First-principles data

tetragonal MgMnPd6 (space group #107) | r2SCAN | bulk modulus B 151 GPa
ZrTe5 (space group Cmcm) | r2SCAN+D4 | total magnetic moment per atom 0.00 Bohr magnetons per atom